Calculated properties

HSE06 run on NaBiHfTiO6 (#216) finished: calculated smallest direct gap = 2.451 eV
AM05 run on pyrophanite (MnTiO3), -4.5% equibiaxial strain in (0001), other strain components zero finished: calculated smallest direct gap = 1.087 eV
GW (G0W0@PBE) run on tetragonal ZrO2, -1% uniaxial strain parallel to [110] finished: calculated smallest direct gap = 5.609 eV [expt.: ZrO2 (tetragonal, P42/nmc): smallest direct gap 5.87 eV (film, nanostructure, 5 nm layers in Al2O3 nanolaminate, Al2O3 absorption subtracted, optical transmission and reflection)]
HSE06 run on ordered RuGe0.75Si0.25 (#146), biaxial ε∥ = +1%, (11-20) plane (remark: doubtful: the step to a band edge, which was taken from another method's bands, may not hold here) finished: calculated smallest direct gap = 0.662 eV
PBE run on KLiPdBr4 (#47) finished: calculated smallest direct gap = 0.945 eV
HSE06 run on 6H-SiC (P63mc), started as P63mc finished: calculated smallest direct gap = 4.207 eV [expt.: SiC (cubic, F-43m): smallest direct gap 6.0 eV (300 K)]
r2SCAN run on ordered Sn0.5Ge0.5O2 (#65), +0.75% uniaxial strain parallel to [010] finished: calculated smallest direct gap = 1.693 eV
HSE06@PBE run on Mg4Zn3O7 (#8) finished: calculated smallest direct gap = 4.480 eV